DFT results

Formula & Space group & Case & Theory & Remark & Result \\
\hline
amorphous indium gallium zinc oxide with an atomic ratio of In:Ga:Zn = 1:4:1 & - & O atom (bonded to 1 In and 2 Ga; 2.79 Å from the defect) at an O vacancy (charge +2; the missing O was bonded to 1 In and 2 Ga; nearest metals In at 2.2 Å, Ga at 2.7 Å, Ga at 2.8 Å, In at 3.3 Å and Ga at 3.5 Å) & LAK on r2SCAN geometries & such values missed their lab check; a learned potential made the glass; the sign means little, as η is near 1 & ¹⁷O quadrupolar coupling constant C_Q -4.65 MHz \\
In-doped rocksalt Al$_{0.83}$Sc$_{0.17}$N with 16.7% of the cation sites substituted & - & stress-free, Al$_{32}$Sc$_{8}$In$_{8}$N$_{48}$ SQS supercell, one configuration & GGA-PBEsol & the same calculation in HSE06 missed its lab check & computed band gap (counting any defect levels) 2.30 eV \\
the gas-phase dissociation Ta(SiMe3)F4⁺ (rearranged) → TaF4 + SiMe3⁺ & - & - & ωB97M-V//ωB97X-D3(BJ) & not checked against measurements & E$_{diss}$ at 0 K 1.12 eV \\
gas-phase reaction Cu(nacnac)(NMe3) → Cu(nacnac) + NMe3 & - & nacnac: N,N'-dimethyl-2,4-pentanediiminato & a collision-limit estimate on ωB97M-V//PBE0-D3(BJ) & not checked against measurements & log10 of the upper-bound first-order rate constant (s⁻¹) in the high-pressure limit at 200 °C 9.6; log10 of the upper-bound first-order rate constant (s⁻¹) in the high-pressure limit at 300 °C 11.1; log10 of the upper-bound first-order rate constant (s⁻¹) in the high-pressure limit at 400 °C 12.2 \\
amorphous indium gallium zinc oxide with an atomic ratio of In:Ga:Zn = 1:1:2 & - & In atom (bonded to 5 O; to 6 O without the defect; 3.89 Å from the defect) at an O vacancy (charge +2; the missing O was bonded to 2 In and 1 Ga; nearest metals In at 2.2 Å, Ga at 2.5 Å, In at 2.5 Å, Zn at 3.4 Å and In at 3.9 Å) & r²SCAN & not checked against measurements; a learned potential made the glass; includes a lasting rearrangement of the glass; without the cell's charged background, about 0.2 eV higher per unit of positive charge; with the core hole its sign may differ & ΔE$_{B}$(In 1s, initial state) with respect to the pristine-film In average 0.61 eV; In 1s binding energy shift in the initial-state approximation, relative to the same atom without the defect 0.30 eV \\
cubic TiC & Fm$\bar{3}$m, no. 225 & Ti-site Si & RPBE on r2SCAN geometries & not checked against measurements & solution energy of Si relative to bulk Si and bulk Ti 4.19 eV \\
the reaction CHCO* → CH* + CO* on Co(0001) & - & - & r2SCAN+rVV10//rev-vdW-DF2 & the same calculation in rev-vdW-DF2 missed its lab check & barrier height from the adsorbed reactant to the transition state 0.66 eV \\
subsurface oxygen occupying an interstitial position in Ir(111) & - & least strongly bound atom of the O adlayer (5.2 nm⁻², 3 per cell), lowest-energy site at a depth of up to 2.15 Å, other adatoms remaining on the surface & r2SCAN+rVV10 on rescaled rev-vdW-DF2 geometries & the same calculation in rev-vdW-DF2 missed its lab check on pure metals & ΔE relative to on-surface O 2.78 eV \\